Computed values

| compound | symmetry | theory | remark | result |
|---|---|---|---|---|
| amorphous BScO3 on GaN | - | r²SCAN with hybrid band edges | a learned potential made the glass | hole barrier 1.29 eV |
| cubic cadmium selenide (110)/barium bismuthate (10-1) stack | - | r²SCAN+rVV10 | - | work of separation 0.803 J/m²; shortest distance across 1.80 Å; interface dipole 0.307 eV |
| CoHfIr3Re3 | P-6m2 | DFT-r2SCAN | - | shear modulus 117 GPa; Young's modulus 310 GPa |
| silicon carbide (110) (F-43m)/Ba2ZrO4(001) heterostructure | - | r²SCAN+rVV10 with HSE06 band edges | - | valence offset (film less substrate) 2.77 eV; conduction offset (film less substrate) 0.382 eV |